[r²SCAN] CoTlCl3 (10-10) (P6_3/mmc, No. 194), 11.7 Å thick film: ⟨d_NN⟩ = 2.581 Å, film thickness measured between the outermost atomic centers = 9.646 Å
[optPBE-vdW] Pb2AlTi5 (100) (I4/mcm, No. 140), 10.6 Å thick film (remark: doubtful: it includes the strain energy of another functional's geometry): surface formation energy = 1.5 J/m²
[PBEsol+DMFT] ZrCuBr6 (C2, No. 5), V_Br^{×} defect (next to 1 Cu), 32 atoms/cell: maximum PM-phase persistent d-shell moment = 0.003 μB, largest instantaneous d-shell moment m_inst = 0.129 μB
[LDA] Zn2ZrF8 (C2/m), (110) surface, 11.2 Å film: valence band maximum below the vacuum level = 9.0 eV
[HSE12] AsP3 (Pm, No. 6), two-dimensional structure, 1 ML (remark: doubtful): valence band maximum below the vacuum level = 6.5 eV
[GGA-PBEsol] VAgO3 (P1, No. 1), Hg_Ag defect (site 2 of 4), on 1 of 8 sublattice sites (remark: doubtful: it relaxed to a cell whose proportions differ from the given one's by over 8%): net μ_spin per cell = 0.999 μB, largest atomic spin magnetic moment = 0.166 μB
[HSE] Sr2BaSi3O9 (R3m, No. 160): ρ_calc = 5.415 g cm⁻³, ⟨d_NN⟩ = 1.975 Å, cell parameter a = 5.394 Å, c-axis length = 19.75 Å, mean interatomic distance between barium and its 12 nearest neighbouring atoms = 2.752 Å, mean interatomic distance between strontium and its 12 nearest neighbouring atoms = 2.735 Å
[HSEsol] Ni5GeSi (P4/mmm, No. 123), Si_Ge^{×} defect, 28 atoms/cell: N(E) within ~0.4 eV of E_F = 0.193 states/eV per atom
[r²SCAN] Al3Nb5 (I4/mcm, No. 140): E_f = -0.3 eV per atom
[LDA] MnCs2Br6, (111)-oriented film, roughly 12 angstroms thick, using the ordered phase's crystallographic axes, outermost cesium atoms replaced by potassium: conduction band minimum below the vacuum level = 5.4 eV
[r²SCAN] NbLaBa2O6 (R-3, No. 148), Nb_Ba^{×} defect, 30-atom supercell, elemental reference states: formation enthalpy = 4.6 eV
[r2SCAN+rVV10] NiTaTe2 (Pmna, No. 53), two-dimensional structure, 2L: vacuum work function = 4.4 eV
[mBJ] ordered SrPbSTe0.75Se0.25 (R3m, No. 160): computed E_gap = 2.4 eV
[MS2] Cd2Be4Se5S (P1) (remark: doubtful: it includes the strain energy of another functional's geometry): E_f = -0.8 eV per atom
[r²SCAN] La3AlN (R-3m), O substituting for N, 1 in 7: cell parameter a = 7.201 Å, c-axis length = 8.813 Å, mean dopant-site bond length (CN = 6) = 2.572 Å, per-atom volume change ΔV/V_0 = -0.516 %
[GGA-PBEsol] ZrSrAs2O8 (C2/m, No. 12): E_f = -2.2 eV per atom